We ran PBEsol on La4C4SO3 [Cm] and found that its static k value is 17.

When MgHgS2 [R3m] is calculated with PBEsol, the bulk modulus is 59 GPa.

We ran HSE06 on gamma-TiCu (+4.5% [100]/[001] shear strain) and found that its density of states within about 0.2 eV of the Fermi energy is 0.420 states/eV per atom, its mean Fermi speed is 4.811 10⁵ m/s, its E$_{strained}$ − E$_{unstrained}$ is 7.308 meV atom⁻¹ and its shear stress is 3.873 GPa.

When Rb$_{2}$AsI$_{5}$ [I4mm] is calculated with PBEsol, the hole conductivity effective mass (directional harmonic mean) is 1.089 m0.

As measured, unstrained Mg2SiO4 (forsterite, Pnma) has a band gap of 8.7 eV (300 K, normal-incidence specular reflectance). We ran HSE06 on Mg$_{2}$SiO$_{4}$ [Fd-3m] (+2% biaxial strain parallel to (110)) and found that its calculated bandgap is 6.5 eV.

We ran r2SCAN on Li$_{2}$LaScTe$_{4}$ [P2/m] (remark: without LO-TO splitting) and found that its ω$_{max}$(Γ) is 244 cm^-1.

When KLaIn$_{2}$Br$_{6}$ [R3] is calculated with HSE06 (remark: without LO-TO splitting), the ω$_{max}$(Γ) is 152 cm^-1.

When CaNiAuSi$_{2}$ [I-4m2] is calculated with PBEsol, the bulk modulus is 113 GPa.

When TaTi$_{3}$Mo$_{4}$ [Pmmm] is calculated with HSE12s (remark: without LO-TO splitting), the ω$_{max}$(Γ) is 263 cm^-1.

When Mn$_{3}$VSe$_{8}$ [P-3m1] is calculated with vdW-DF-cx (remark: doubtful: it includes the strain energy of another functional's geometry), the enthalpy of mixing ΔH$_{mix}$ from the P-3m1 end members MnSe$_{2}$ and VSe$_{2}$ is 12.87 meV atom⁻¹.

We ran LAK on KZn₂Cd₂As₃ [R-3m, #166] and found that its density of states within about 0.2 eV of the Fermi energy is 0.040 states/eV per atom.

When RuNiAl$_{2}$ [Cmmm] is calculated with MACE-MPA-0 (machine-learned potential), the formation energy per atom is -0.7 eV/atom.

When InAl4P5 [R3m] (+1% biaxial strain in the (0001) plane) is calculated with r2SCAN (remark: without LO-TO splitting), the ω$_{max}$(Γ) is 473 cm^-1.

When V3CrSe8 [P-3m1] is calculated with BEEF-vdW, the density of states within about 0.4 eV of the Fermi energy is 0.658 states/eV per atom, the spin polarisation in the vicinity of the Fermi level is 64.75 % and the largest local magnetic moment (spin contribution) is 2.623 Bohr magnetons.

When SrPt$_{3}$Cu$_{2}$ [P6/mmm] is calculated with r2SCAN, the formation energy per atom is -0.6 eV/atom.

We ran PBEsol on LuRuIn$_{5}$ [P4/mmm] and found that its stiffness matrix element C33 is 123.2 GPa, its stiffness matrix element C44 is 43.39 GPa, its VRH Poisson's ratio is 0.300, its longitudinal wave speed c$_{L}$ in a polycrystal is 3.823 km/s, its transverse sound velocity v$_{t}$ of the polycrystalline aggregate is 2.043 km/s and its Debye temperature from elastic constants is 243.0 K.

When TaNbTiN$_{3}$ [Amm2] is calculated with r2SCAN, the density of states within about 0.2 eV of the Fermi energy is 0.480 states/eV per atom, the ħω_p (directional average) is 3.156 eV and the mean ρ$_{0}$ × λ over crystal directions is 15.30 10⁻¹⁶ Ω m².

When Rh2NiAl3 [P4/mmm] is calculated with HSE06, the formation energy per atom is -1.1 eV/atom.

We ran r2SCAN on RbAgSnCl$_{6}$ [P312] (remark: without LO-TO splitting) and found that its ω$_{max}$(Γ) is 297 cm^-1.

When CoSr$_{2}$I$_{6}$ [C2/m] is calculated with LDA, the net spin moment is 0.3 μB per atom.

We ran PBEsol on TaNbCo6Al4 [I4/mmm] and found that its calculated bandgap is 0.0 eV.

When Ga7AlS8 [P3m1] (+0.5% uniaxial strain along [11-20]) is calculated with PET-MAD-S 1.6+D3(BJ) (machine-learned potential) (remark: without LO-TO splitting), the ω$_{max}$(Γ) is 445 cm^-1.

We ran r2SCAN on YScCu$_{2}$O$_{2}$Te$_{2}$ [P4mm] (at the lattice parameters of YScCu$_{2}$O$_{2}$Se$_{2}$) and found that its static k value is 18.

We ran PBEsol on PbCd$_{5}$Se$_{6}$ [C2/m] (remark: without LO-TO splitting) and found that its ω$_{max}$(Γ) is 165 cm^-1.

When Fr$_{2}$Li$_{3}$I$_{5}$ [C2/m] is calculated with DD-RSH-CAM, the calculated bandgap is 6.2 eV.

We ran PBEsol on Ag$_{3}$SbO$_{4}$ [P-43n] (under uniaxial strain of -2% in the [110] direction) and found that its lowest zone-center optical phonon frequency (negative if imaginary) is -31.08 cm^-1.

When SrZn$_{2}$Bi$_{2}$ [P-3m1] is calculated with LDA, the density of states within about 0.2 eV of the Fermi energy is 0.075 states/eV per atom.

When CuAlS2 (chalcopyrite, I-42d) is measured, the density is 3.47 g/cm³. We ran HSE06 on CuAlS$_{2}$ [R-3m] and found that its cell length a is 3.543 Å, its unit cell dimension c is 20.57 Å, its mass per unit volume is 3.445 g/cm3, its mean nearest-neighbour distance is 2.217 Å and its average distance from Al to its 6 nearest neighbors is 2.411 Å.

When In$_{2}$S [C2/m] is calculated with PET-OMat-S (machine-learned potential), the lowest zone-center optical phonon frequency (negative if imaginary) is 32.90 cm^-1.

When TlAlCl$_{2}$F$_{4}$ [C2/m] (at the lattice parameters of TlGaCl$_{2}$F$_{4}$) is calculated with HSE06, the calculated lowest direct band-gap energy E$_{dir}$ is 3.153 eV.

We ran HSE06 on Al$_{5}$N$_{2}$As$_{3}$ [Imm2] (at the lattice parameters of Ga$_{5}$N$_{2}$As$_{3}$) and found that its calculated bandgap is 0.0 eV.

When LaAu$_{2}$Sn$_{2}$ [P2$_{1}$/m] is calculated with BEEF-vdW, the formation energy per atom is -0.6 eV/atom.